Calculated properties

r2SCAN predicts that NbPt2 on 4H-SiC(000-1) has an interface energy of 1.42 J/m².
r2SCAN+rVV10 gives cubic SrCl₂(111)/cubic PbS(111) a work of separation of 0.18 J/m², a shortest distance across of 3.44 Å and an interface dipole of 0.21 eV.
r2SCAN with hybrid band edges predicts that amorphous Hf2La2O7 on InGaP2 (remark: a learned potential made the glass; this method failed its lab check) has an electron barrier of 1.782 eV and a hole barrier of 2.241 eV.
r2SCAN+rVV10 predicts that monolayer InSe on As(01-12) has a unrelaxed work of separation of 0.287 J/m², a spacing of 3.33 Å, a work function of the contact of 4.444 eV and a change of vacuum level on adding the sheet of 0.040 eV.
r2SCAN+rVV10 predicts that Pm-3m TaIr3(100) on I41/amd Mg2NF(001) has a shortest distance across of 2.10 Å and an interface dipole of 2.99 eV.
r2SCAN with hybrid band edges predicts that AlNdO₃ on top of GaN (remark: a learned potential made the glass; this method failed a lab check: barrier for electrons; 4f levels left out) has an electron barrier of 2.082 eV.
r2SCAN predicts that Ga on amorphous Al2O3 (remark: a learned potential made the glass) has a work function of the parted electrode of 4.217 eV and a unrelaxed work of separation of 0.748 J/m².
r2SCAN+rVV10 with dielectric-dependent hybrid r2SCAN band edges predicts that tetragonal MgGeP₂(110)/tetragonal Si₃Ge(112) [diamond structure (110)] (remark: not checked against measurements) has a valence offset (film less substrate) of -1.09 eV and a conduction offset (film less substrate) of 0.37 eV.